Simulation summary

Within r2SCAN with semicore states, an O atom (bonded to 3 In and 1 Ga at 1.86 to 2.40 Å) in a-InGaZnO (In:Ga:Zn = 4:2:3) (defect-free, quenched sample 2) (remark: such values missed their lab check; a learned potential made the glass) is found to have a C_Q(¹⁷O) of 2.78 MHz.
The reaction Si-CH3 + NH3 → Si-NH2 + CH4 of one molecule with one Si-CH3 bond in hydrogenated amorphous silicon carbide (SiC:H) with 42% H (modelled as Si40C44H60) (at one 1.85 Å bond picked for a low transition state, with the attacked Si bonded to 4 C, and the leaving C to 3 H and 1 Si at angles of 105°, 111° and 116° to the bond) was studied in rev-vdW-DF2 on r2SCAN+rVV10 geometries (remark: not checked against measurements; the glass is a bond-switching model), where its energy of the pre-reaction complex relative to the gas-phase molecule and the bare glass equals -0.11 eV.
Within r2SCAN+rVV10, an isolated slab with 5 metal-atom layers built from bulk P42/nmc Hf$_{0.5}$Zr$_{0.5}$O$_{2}$ in the (101) orientation (indexed on a 3.6 × 3.6 × 5.2 Å cell, Hf and Zr in alternate planes, with 3 NH3 taken up on each face per 45 Å² cell) (remark: not checked against measurements; it may have no barrier to the lower form; some molecules are loosely bound and turn easily; sensitive to the arrangement of H; only metastable) is found to have a cation interlayer distance d_1,2, counted from the higher-vacuum-level face of 2.962 angstrom, a cation interlayer distance d_2,3, counted from the higher-vacuum-level face of 2.955 angstrom, a cation interlayer distance d_3,4, counted from the higher-vacuum-level face of 2.972 angstrom and a cation interlayer distance d_4,5, counted from the higher-vacuum-level face of 2.978 angstrom.
Within r2SCAN ΔSCF on r2SCAN+rVV10 geometries, a Hf atom (in Cl3Hf; bonded to 3 Cl, and to 4 N of the surface) of the adsorbed product of the step N-H* + HfCl4 → N-HfCl3* + HCl on β-Si3N4(0001) with 6.0 NH2 and 6.0 NH per nm² (coverage 0.67 per nm²) (remark: not checked against measurements; the product may have lower forms; less sure for a transition metal in a compound) is found to have a Hf 4f7/2 binding-energy shift excluding final-state relaxation, relative to Hf coordinated to 4 Cl in gaseous HfCl$_{4}$ of -2.48 eV.
Within r2SCAN-D4//ωB97X-D3(BJ), gaseous MoF4⁻ (quartet, anion of: molybdenum tetrafluoride) (remark: the doublet is spin-contaminated, so the true gap may differ much) is found to have a ΔE$_{el}$(quartet → doublet) of 0.37 eV.
Within LC-ωPBE-D3(BJ)/SMD//B3LYP-D4, the aqueous-phase hydrolysis of the Ga-O linkage by water in the Ga(OH)$_{2}$(H$_{2}$O)-OGa(OH)$_{2}$(H$_{2}$O) cluster representing Ga$_{2}$O$_{3}$ (3 further explicit waters, in pure water, hydrolysis) (remark: this method missed its lab check; includes the metal's uptake of water; the metal may hold too few waters; forms with a further bridge, which can be much lower, were left out) is found to have a Gibbs energy change ΔG for forming the prereaction complex from the separated reactants at 25 °C of -5.1 kJ mol⁻¹, a Gibbs free energy of activation for Ga–O bond cleavage at 25 °C relative to the separated reactants of 30.1 kJ mol⁻¹ and a relative free energy of the product complex (PC) at 25 °C, with the sum of the isolated reactants set to zero of 3.1 kJ mol⁻¹.
a two-atom system of uncharged V and In in free space (lowest electronic state found, relative to the separate atoms) was studied in scalar-relativistic CCSD(T) (remark: not checked against measurements), where its interatomic potential energy U(r) at r = 1.3 Å equals 45.61 eV, its interatomic potential energy U(r) at r = 1.4 Å equals 30.54 eV, its interatomic potential energy U(r) at r = 1.5 Å equals 20.51 eV, its interatomic potential energy U(r) at r = 1.8 Å equals 5.828 eV, its interatomic potential energy U(r) at r = 2 Å equals 1.961 eV and its interatomic potential energy U(r) at r = 2.2 Å equals 0.153 eV.
Within scalar-relativistic MP2, a two-atom system of uncharged C and Ta in free space (lowest electronic state found, relative to the separate atoms) (remark: not checked against measurements; lacks spin-orbit coupling, which matters here) is found to have an interatomic potential energy U(r) at r = 1.4 Å of -2.216 eV and an interatomic potential energy U(r) at r = 1.5 Å of -4.519 eV.